Task: estimate the DFT-HSE06 result for pyrochlore silver tantalate (+2.4% biaxial strain parallel to (110), zero out-of-plane strain).
Answer: calculated E_gap 2.39 eV